r2SCAN+SOC predicts that Rh_W× (site 2 of 2) in WIr₂Rh [Amm2, #38] (32-atom supercell) has an electronic density of states near the Fermi level (within about 0.4 eV) of 0.732 states/eV per atom.
HSE06 hybrid DFT gives Se_S (next to 1 Ca and 3 Mo) in Chevrel phase CaMo₆S₈ (1 of 16 replaced) an electronic density of states near the Fermi level (within about 0.4 eV) of 0.408 states/eV per atom.